TASK gives tetragonal GeMgNa2Te4 [I-42m] a calculated excess of the least direct gap over the band gap in TASK of 0.00 eV.
TASK predicts that monoclinic AsNa [P21/c] has a calculated excess of the least direct gap over the band gap in TASK of 0.03 eV.
TASK gives orthorhombic As2GeK2 [Ibam] a calculated excess of the least direct gap over the band gap in TASK of 0.02 eV.
TASK gives orthorhombic N6Sr [Fddd] a calculated excess of the least direct gap over the band gap in TASK of 0.03 eV.
TASK predicts that orthorhombic ordered Ga0.2Al0.8Sb [Imm2] has a calculated excess of the least direct gap over the band gap in TASK of 0.33 eV.
TASK predicts that Sr2GeO4 [P21/c] has a calculated excess of the least direct gap over the band gap in TASK of 0.00 eV.
TASK predicts that rhombohedral AlAuO4Si [R3c] has a calculated excess of the least direct gap over the band gap in TASK of 0.00 eV.
TASK predicts that GeSiO4 [I-4] has a calculated excess of the least direct gap over the band gap in TASK of 0.05 eV.
TASK gives monoclinic Na2O4SiZn [Pc] a calculated excess of the least direct gap over the band gap in TASK of 0.18 eV.
TASK gives monoclinic Br2ClINb [C2/m] a calculated excess of the least direct gap over the band gap in TASK of 0.03 eV.
TASK predicts that Mg3ZnSe4 [P-43m] has a calculated excess of the least direct gap over the band gap in TASK of 0.00 eV.
TASK gives monoclinic CdK2O4Sn [C2] a calculated excess of the least direct gap over the band gap in TASK of 0.00 eV.